At the RPBE//rev-vdW-DF2 level, the dissociation of adsorbed CH3CH2I into adsorbed C2H5 and I on PF3-precovered Ir(111) (2.9 PF3 per nm²) (1.03 nm² cell) (remark: not checked against measurements) shows a reaction energy relative to isolated adsorbed species, without coadsorbate interactions of -0.78 eV. At the r2SCAN meta-GGA level, Al on Sn's site next to In on Sn's site in rutile SnO2 (P42/mnm) (in its lowest form at each charge) (remark: the pair may not be bound; not checked against measurements) shows a relaxation volume (charge state -2, electron reservoir at the VBM) of -2.5 Å3, an Ω_rel for q = -2 with EF at the conduction-band minimum of -19.6 Å3, a sensitivity of the defect formation energy to biaxial tensile strain in the (001) plane, charge state -2, electron chemical potential at the VBM of 6 meV/% and a dE^f/dε under [100] uniaxial tension, charge state -2, EF = EV of 1 meV/%. According to DD-PBE0 on HSE06 geometries, Al on Hf's site next to Ta on Hf's site in HfO2 (Pca21) (charge -1, spin 1/2, about C1 symmetry, nucleus: Hf with 7 O at 2.08 to 2.26 Å, 3.36 Å from the atom with the most spin) (remark: the electron may be partly the host's own) has a site spin magnetisation (Voronoi-cell integration) of 0.007 electrons. At the PBEsol ΔSCF on HSE06 geometries level, a Ge atom (bonded to 2 Ge at 2.46 Å and 1 Si at 2.46 Å; 2.1 Å from the defect's centre; 4.7 Å into the Si0.5Ge0.5 from the interface) at a Si vacancy (charge -2; 3.5 Å into the Si0.5Ge0.5 from the interface) in a stack of coherently strained Si0.5Ge0.5 on (001) silicon (remark: atoms' shifts narrowly missed their lab check; one small model of the interface) shows a Ge 2p core-level shift (CLS) from the mean binding energy inside the Si0.5Ge0.5 in the absence of the defect of -0.81 eV, an initial-state (IS) core-level shift ΔEIS of Ge 2p, with the mean binding energy inside the defect-free Si0.5Ge0.5 taken as zero of -0.73 eV and a core-hole relaxation part of the Ge 2p chemical shift with respect to the mean line inside the defect-free Si0.5Ge0.5 of -0.08 eV. According to RPBE//rev-vdW-DF2, the reaction SiH3N(CH3)2* → N(CH3)2* + SiH3* on Si-terminated CoSi2(111) precovered with 4.0 (Cp) per nm² (1.49 nm² cell) (remark: an adsorbed state may be short-lived; the layer has a lower arrangement that the search missed; the barrier may be too high, as the path starts above the reactants' lowest state; the barrier may be too low, as DFT didn't follow the whole path; the reactant is unbound in this method, so this means little) has an activation energy from the adsorbed reactant of 2.79 eV. At the PBEsol on HSE06 geometries level, Hf on Al's site next to S on N's site in wurtzite AlN (P63mc) (charge 0, spin 1, about C3v symmetry, nucleus: Al with 3 N at 1.85 to 1.87 Å and 1 S at 2.19 Å, 3.76 Å from the atom with the most spin, mean of 3 alike) (remark: the isotropic part lacks core polarization) shows a ²⁷Al isotropic hyperfine coupling constant of 24.7 MHz and an axial part b of the aluminum-27 hyperfine interaction (A∥ = A_iso + 2b) of 1.89 MHz. At the r2SCAN+rVV10//rev-vdW-DF2 level, the reaction MoO2(acac)2* → MoO2(CH3C(O)CHC(CH2)O)(acac)* + H* on Mo(321) precovered with 16.2 B per nm² (1.67 nm² cell, acac: acetylacetonate) (remark: the same calculation in rev-vdW-DF2 missed its lab check on clean surfaces' barriers) shows an activation energy from the adsorbed reactant of 0.97 eV and an apparent activation energy relative to the gas-phase reactant of -3.88 eV. According to HSE06 hybrid DFT, S on O's site next to a vacancy of O in β-Ga2O3 (C2/m) (on the O site with 3 Ga neighbours at a mean 1.91 Å and the O site with 3 Ga neighbours at a mean 1.87 Å, net spin 1 μB at charge +1 and 0 μB at charge 0, in a metastable form at charge +1) (remark: one charge is never the lowest (negative U)) has a trap level Et − Ev (+1/0) of 1.96 eV and a trap depth Ec − Et (+1/0) of 2.25 eV. At the HSE06 on r2SCAN geometries level, a single interstitial La atom in a-Si4O5N2 (mean over cells' lowest sites) (remark: not checked against measurements; a learned potential made the glass) shows a trap level Et − Ev (+3/+1) of 1.59 eV. At the optB88-vdW//rev-vdW-DF2 level, the reaction Ru(MeCp)2* → Ru(cyclo[C(CH2)CHCHCHCH])(MeCp)* + H* on Ru(0001) precovered with 7.5 NH per nm² (1.59 nm² cell) (remark: the same calculation in rev-vdW-DF2 missed its lab check on clean surfaces' barriers; the layer has a lower arrangement that the search missed) shows an activation energy from the adsorbed reactant of 1.28 eV. According to GGA-PBEsol, an individual Ti adatom on Al(111) at +3% (tensile) in-plane biaxial strain (remark: not checked against measurements) has a minimum activation energy for surface diffusion by hopping of 0.212 eV and an exchange-mechanism migration barrier of the adatom at the surface of 0.258 eV. According to rev-vdW-DF2//r2SCAN+rVV10, the reaction (O)2Si(OEt)2* + H2O → (O)2Si(OH)(OEt)* + EtOH (co-reactant's ligand exchange; following O-H* + Si(OEt)4 → O-Si(OEt)3* + EtOH and then O-H* + O-Si(OEt)3* → (O)2Si(OEt)2* + EtOH; the grafted Si is bonded to two O of the surface) on amorphous SiO2 with 4.1 × 10¹⁴ OH groups/cm² (1.45 nm² cell) (remark: r2SCAN+rVV10 missed its lab check on barriers; one patch of a glass that a learned potential made) has an E_act (adsorbed reactants → TS) of 1.14 eV, an E(TS) − E(separated reactants) of 0.67 eV and an Ea,rev (from adsorbed products) of 1.10 eV.